* TaNb5B8 [C2]: PBEsol formation energy -0.85 eV/atom
* tetragonal CdSiP<sub>2</sub> [I-42d, #122]: vdW-DF-cx hole mass (harmonic mean over directions) 0.271 m_e [experimental value: hole mass 0.7 m_e (chalcopyrite)]
* tetragonal CsPb<sub>2</sub>F<sub>5</sub> (100) [I4/mmm, #139], 11.8 Å thin film: PBEsol (remark: doubtful: the cell's symmetry or starting geometry may have kept it from a lower structure) surface energy 0.24 J/m2
* CdI2-type HfTe<sub>2</sub>, Mg-on-Hf substitution (MgHf), 11.1% Mg doping: optB88-vdW density of states within about 0.4 eV of the Fermi level 0.304 states/eV per atom
* cubic Mg<sub>8</sub>SiGe<sub>3</sub> [Pm-3m, #221]: evGW0@r2SCAN theoretical band gap 0.48 eV
* Ti<sub>2</sub>Al, film, in (010) orientation,, roughly 9 angstroms thick: HSE06 theoretical band gap 0.00 eV
* monoclinic Na<sub>3</sub>InP<sub>2</sub>O<sub>8</sub> [C2/m, #12], neutral Na monovacancy (VNa) (6-fold site), 42-atom supercell, referenced to the pure elements: SevenNet-0 (machine-learned potential) formation energy 3.95 eV
* cation-ordered rock-salt Li<sub>3</sub>NbO<sub>4</sub>, K-on-Li substitution (KLi), 1 out of 12: HSE06 mean distance from the doped site to its 6 nearest neighbours 2.521 Å, change in volume per atom 13.32 %
* CsReCl6 [R-3], (11-20) surface, 4.7 Å film: HSE06 theoretical band gap 1.31 eV
* D022 VAl<sub>3</sub>, Mn-on-Al substitution (Mn<sub>Al</sub>) (site 2 of 2), 1 out of 27: r2SCAN+rVV10 substitution energy 0.48 eV
* orthorhombic YWB<sub>4</sub> [Pbam, #55]: vdW-DF3-opt2 (remark: doubtful: it includes the strain energy of another functional's geometry) formation energy -0.63 eV/atom
* Ag14InSn [P4/mmm], neutral O interstitial, 32-atom cell: r²SCAN density of states within about 0.4 eV of the Fermi level 0.261 states/eV per atom
* tetragonal Zr<sub>8</sub>Zn<sub>7</sub>Cu [I4/mmm, #139], close dopant pair: HSE06 density of states within about 0.4 eV of the Fermi level 0.470 states/eV per atom
* orthorhombic Fe<sub>5</sub>Ir (100) [Cmmm, #65], 6.1 Å thin film: PBEsol density of states within about 0.2 eV of the Fermi level 1.153 states/eV per atom, spin polarisation near the Fermi level -10.82 %, largest spin moment on one atom 2.730 μB
* tetragonal CaZnSiGeN<sub>4</sub> [I-4, #82]: HSE06 theoretical band gap 3.63 eV
* cubic ZrN, neutral H interstitial (H<sub>i</sub>), supercell size: 32 atoms, chemical potential limit: N-rich: SCAN (remark: doubtful: it includes the strain energy of another functional's geometry) formation energy 1.34 eV
* hexagonal V<sub>2</sub>Ir<sub>3</sub>Pt<sub>3</sub> [P-6m2, #187], Fe-on-vanadium substitution (Fe<sub>V</sub>) (site 2 of 2), 1 out of 6: MS1 spin polarisation near the Fermi level 17.77 %, net spin moment of the cell 6.244 μB, largest spin moment on one atom 3.409 μB
* monoclinic Pt<sub>2</sub>Au<sub>3</sub>Ag<sub>2</sub> (100) [C2/m, #12], 9.5 Å thin film: r2SCAN+SOC (remark: doubtful: it includes the strain energy of another functional's geometry) surface energy 1.33 J/m2
* NbV2C2 [R-3m], (11-20) surface, 9.0 Å film: r²SCAN density of states within about 0.2 eV of the Fermi level 0.657 states/eV per atom
* orthorhombic MoRu<sub>3</sub>Ni<sub>2</sub> (010) [Amm2, #38], 8.0 Å thin film: PBEsol density of states within about 0.2 eV of the Fermi level 1.282 states/eV per atom
* orthorhombic Ca<sub>10</sub>PbSb<sub>5</sub> [Amm2, #38], dopants far apart: LDA (remark: doubtful: it includes the strain energy of another functional's geometry) interaction energy of the pair (negative for attraction) -0.064 eV
* cubic ScRhPtZn (110) [F-43m, #216], 4.4 Å thin film: PBEsol+DMFT largest lasting moment of a d shell in the paramagnet 0.033 μB, largest instantaneous moment of a d shell 1.106 μB, mass enhancement of the quasiparticles 1.044
* K2CuBr3 [Pnma], Se substituting for Br (site 1 of 3), 1 in 24: r²SCAN substitution energy 2.18 eV
* BaYZn2Ge2 [P-3m1]: optPBE-vdW density of states within about 0.2 eV of the Fermi level 0.601 states/eV per atom
* MnRh3Ga2 [P-3m1], (11-20) surface, 8.5 Å film: HSEsol work function 4.64 eV
* Sc9ZrAl2 [P4/mmm]: HSE06 density of states within about 0.4 eV of the Fermi level 0.934 states/eV per atom
* V3Al [Pm-3n]: BEEF-vdW density of states within about 0.4 eV of the Fermi level 1.482 states/eV per atom, spin polarisation near the Fermi level -4.73 %, largest spin moment on one atom 0.248 μB
* tetragonal Mg<sub>5</sub>ZnGa<sub>4</sub> (110) [P4/mmm, #123], 9.3 Å thin film: r2SCAN+SOC density of states within about 0.2 eV of the Fermi level 0.363 states/eV per atom
* rhombohedral Sr<sub>2</sub>LaSc<sub>3</sub>Sn<sub>2</sub>O<sub>12</sub> [R3, #146]: r²SCAN hole mass (harmonic mean over directions) 1.950 m_e, energy of mixing from SrLa2SnO6 and SrSc2SnO6 in the R3 structure -28.51 meV/atom
* PdGeSe4, neutral Ge vacancy in a sheet, 36-atom cell: PBEsol work function 5.24 eV
* monoclinic La<sub>3</sub>GaB [C2/m, #12]: PBEsol (remark: doubtful: a reported test of magnetic order or of stability may not show what is said of it) volume 24.7 Å³/atom
* Pt9NiSi5 [I-4m2], neutral H interstitial, 30-atom cell: r²SCAN (remark: doubtful) density of states within about 0.4 eV of the Fermi level 0.297 states/eV per atom